Relaxed structures from a DFT study of a free-standing (11-20) film of 10 cation layers cut from wurtzite (P63mc) ZnO; with 1 × (O replaced by 2 Cl) on each face per 29 Å² cell

They can include metastable forms, forms that only their symmetry keeps from distorting, and reference structures, such as a clean host or a free molecule. Many lattices were held, and may come from another functional. Learned potentials proposed many of the starting structures, and made any amorphous part.

A film (4 Cl, 18 O and 20 Zn atoms), relaxed in r2SCAN+rVV10:
42
Lattice="5.2 0 0 0 5.5957 0 0 0 31.8" pbc="T T F"
Cl 1.466 0.097 7.02
Cl 4.48 3.71 8.222
Zn 0.313 1.504 8.532
Zn 2.209 4.142 8.533
O 1.873 2.381 9.034
O 4.602 0.935 10.15
Zn 2.671 1.199 10.269
O 1.967 4.949 10.326
Zn 0.028 4.704 10.353
Zn 0.053 1.872 11.807
O 4.568 3.725 11.849
Zn 2.583 3.836 11.834
O 2 1.976 11.97
O 4.604 0.937 13.419
Zn 2.629 0.973 13.516
Zn 0.021 4.667 13.481
O 1.992 4.71 13.504
Zn 0.025 1.852 15.057
O 1.996 1.881 15.143
Zn 2.618 3.744 15.097
O 4.593 3.718 15.074
Zn 2.624 0.931 16.744
O 4.595 0.904 16.658
Zn 0.017 4.636 16.704
O 1.993 4.662 16.727
Zn 0.028 1.811 18.285
Zn 2.62 3.714 18.32
O 4.591 3.671 18.297
O 2.004 1.848 18.382
O 4.602 0.809 19.831
Zn 2.654 0.914 19.995
Zn 5.185 4.545 19.967
O 1.97 4.656 19.954
Zn 2.631 3.675 21.447
Zn 0.075 1.585 21.533
O 4.572 3.431 21.475
O 2.008 1.848 21.654
O 4.482 0.401 22.767
Zn 2.92 1.274 23.271
Zn 4.817 4.236 23.268
Cl 1.891 4.665 23.583
Cl 4.083 2.682 24.78

A film (4 Cl, 18 O and 20 Zn atoms), relaxed in r2SCAN+rVV10:
42
Lattice="5.2 0 0 0 5.5957 0 0 0 31.6" pbc="T T F"
Cl 4.074 5.454 7.005
Cl 1.875 1.854 8.182
Zn 4.807 1.418 8.514
Zn 2.908 4.053 8.514
O 4.461 3.172 9.029
O 1.99 4.636 10.121
O 4.555 0.612 10.303
Zn 2.617 0.867 10.324
Zn 0.062 4.365 10.251
Zn 5.164 1.734 11.805
O 1.948 1.848 11.815
Zn 2.633 3.701 11.781
O 4.578 3.592 11.95
O 1.974 4.636 13.388
Zn 2.588 0.907 13.454
O 4.56 0.862 13.473
Zn 5.198 4.598 13.495
O 1.956 1.855 15.042
Zn 2.589 3.719 15.027
Zn 5.18 1.831 15.061
O 4.56 3.694 15.122
O 1.956 4.67 16.62
Zn 2.575 0.935 16.674
O 4.551 0.912 16.695
Zn 5.187 4.642 16.728
O 1.947 1.912 18.259
Zn 5.177 1.874 18.269
Zn 2.594 3.768 18.252
O 4.568 3.738 18.372
O 1.945 4.788 19.759
O 4.523 0.941 19.93
Zn 2.543 1.042 19.928
Zn 0.004 4.689 20.005
Zn 0.074 2.011 21.294
O 1.979 2.182 21.442
Zn 2.537 4.06 21.526
O 4.457 3.716 21.624
O 1.455 5.316 22.461
Zn 2.162 1.283 23.219
Zn 0.044 4.399 23.301
Cl 4.03 0.473 24.301
Cl 1.215 2.864 24.595

A film (4 Cl, 18 O and 20 Zn atoms), relaxed in r2SCAN+rVV10:
42
Lattice="5.2 0 0 0 5.5957 0 0 0 31.4" pbc="T T F"
Cl 3.79 5.553 6.982
Cl 1.405 2.367 7.242
Zn 2.638 3.999 8.27
Zn 4.765 1.528 8.352
O 4.046 3.083 9.115
O 1.855 4.68 9.951
O 4.582 0.621 10.126
Zn 5.135 4.336 10.05
Zn 2.677 0.788 10.274
Zn 5.144 1.753 11.648
O 1.924 1.856 11.639
Zn 2.605 3.703 11.563
O 4.547 3.604 11.816
O 1.968 4.649 13.198
Zn 2.576 0.917 13.295
O 4.546 0.878 13.313
Zn 5.194 4.618 13.33
Zn 2.587 3.741 14.84
O 1.948 1.876 14.871
Zn 5.172 1.852 14.9
O 4.555 3.713 14.959
O 1.955 4.687 16.44
O 4.547 0.927 16.528
Zn 2.571 0.952 16.499
Zn 5.186 4.659 16.56
O 1.945 1.925 18.087
Zn 5.174 1.886 18.104
Zn 2.593 3.781 18.07
O 4.566 3.75 18.201
O 1.944 4.794 19.584
O 4.522 0.947 19.76
Zn 2.542 1.048 19.752
Zn 0.002 4.695 19.837
Zn 0.076 2.014 21.125
O 1.981 2.18 21.274
Zn 2.532 4.061 21.35
O 4.452 3.717 21.448
O 1.443 5.315 22.284
Zn 2.161 1.273 23.049
Zn 0.035 4.397 23.129
Cl 3.999 0.43 24.16
Cl 1.184 2.842 24.418
